[the bands' velocities (r2SCAN, with PBEsol's spin-orbit correction)] Hf₃C₂N (P3̄m1, trigonal): ħω_p (r2SCAN, incl. any SOC correction) = 5.19 eV
[the bands' velocities (r2SCAN, with PBEsol's spin-orbit correction)] Pt₄Te₃Se (R3m, rhombohedral), spin-orbit: if heavy: ħω_p (r2SCAN, incl. any SOC correction) = 5.01 eV
[the bands' velocities (r2SCAN, with PBEsol's spin-orbit correction)] AlHf₃N (Cmcm, orthorhombic): ħω_p (r2SCAN, incl. any SOC correction) = 3.82 eV
[the bands' velocities (r2SCAN, with PBEsol's spin-orbit correction)] W₃Ta (Immm, orthorhombic): ħω_p (r2SCAN, incl. any SOC correction) = 6.14 eV
[the bands' velocities (r2SCAN, with PBEsol's spin-orbit correction)] TcW₂Ti (F4̄3m, cubic), spin-orbit: if heavy: ħω_p (r2SCAN, incl. any SOC correction) = 5.92 eV
[the bands' velocities (r2SCAN, with PBEsol's spin-orbit correction)] tantalum monoboride (Pnma, orthorhombic), spin-orbit: if heavy: ħω_p (r2SCAN, incl. any SOC correction) = 3.89 eV
[the bands' velocities (r2SCAN, with PBEsol's spin-orbit correction)] Zr₂HfB₆ (R3̄m, rhombohedral), spin-orbit: if heavy: ħω_p (r2SCAN, incl. any SOC correction) = 4.52 eV
[the bands' velocities (r2SCAN, with PBEsol's spin-orbit correction)] ReWVTa (F4̄3m, cubic), spin-orbit: if heavy: ħω_p (r2SCAN, incl. any SOC correction) = 6.22 eV
[the bands' velocities (r2SCAN, with PBEsol's spin-orbit correction)] Cu₂BaKSb₂ (P4mm, tetragonal): ħω_p (r2SCAN, incl. any SOC correction) = 2.39 eV
[the bands' velocities (r2SCAN, with PBEsol's spin-orbit correction)] HgNbHf₂B₄ (R3̄m, rhombohedral), spin-orbit: if heavy: ħω_p (r2SCAN, incl. any SOC correction) = 4.38 eV
[the bands' velocities (r2SCAN, with PBEsol's spin-orbit correction)] HfN (P63/mmc), spin-orbit: if heavy: ħω_p (r2SCAN, incl. any SOC correction) = 2.49 eV
[the bands' velocities (r2SCAN, with PBEsol's spin-orbit correction)] Al₄Ir₃Os (R3̄m, rhombohedral): ħω_p (r2SCAN, incl. any SOC correction) = 5.36 eV
[the bands' velocities (r2SCAN, with PBEsol's spin-orbit correction)] TaSiP (P4/nmm), spin-orbit: if heavy: ħω_p (r2SCAN, incl. any SOC correction) = 2.40 eV
[the bands' velocities (r2SCAN, with PBEsol's spin-orbit correction)] Hf₄KN₅ (R3̄m, rhombohedral), spin-orbit: if heavy: ħω_p (r2SCAN, incl. any SOC correction) = 3.27 eV
[the bands' velocities (r2SCAN, with PBEsol's spin-orbit correction)] ScHfB4 (Pmma), spin-orbit: if heavy: ħω_p (r2SCAN, incl. any SOC correction) = 4.44 eV
[the bands' velocities (r2SCAN, with PBEsol's spin-orbit correction)] Ta5VRe4 (P4/mmm), spin-orbit: if heavy: ħω_p (r2SCAN, incl. any SOC correction) = 4.73 eV